Calculated properties

## bare TiN(100) slab, reaction Mo(cht)(CO)3 → Mo(cht)(CO)2* + CO* (Mo(cht)(CO)3 = tricarbonyl(cycloheptatriene)molybdenum), 1.16 nm² cell, gas at 10 Pa
transition-state theory on r2SCAN+rVV10 results
remark: this method missed its lab check on sticking probabilities
log10 of the reverse rate constant in s⁻¹ at 250 °C: -3.2

## clean (110) facet of W, reaction Mo(CO)6 → Mo(CO)5* + CO* at a full inhibitor layer of trimethoxy(propyl)silane (bound by Si(nPr)(OMe)3 → SiC5H13O2* + CH2O* + ½ H2; 2.0 per nm²), less one molecule per cell,, 1.48 nm² cell, gas at 10 Pa
transition-state theory on optB88-vdW//r2SCAN+rVV10 results
remark: not checked against measurements; from a constrained structure, not a true saddle; the reference layer relaxed to a lower form; with estimated vibrations
log10 of the reverse rate constant in s⁻¹ at 250 °C: 9.2
log10 of the reactive sticking coefficient at 250 °C: 0.0

## bare Ru(0001), reaction Ru(PhEt)(Et-chd) → Ru(PhEt)* + Et-chd* (Ru(PhEt)(Et-chd) = (1-ethyl-1,4-cyclohexadiene)(ethylbenzene)ruthenium) at a full inhibitor layer of (dimethylamino)trimethylsilane (bound by SiMe3(NMe2) → SiC5H14N* + ½ H2; 1.9 per nm²), 1.57 nm² cell, gas at 10 Pa
transition-state theory on r2SCAN+rVV10 results
remark: not checked against measurements; a spectator ligand has slipped on or left its metal; from a constrained structure, not a true saddle; the inhibitors move aside, over an unknown barrier; with estimated vibrations
log10 of the reverse rate constant in s⁻¹ at 250 °C: -10.0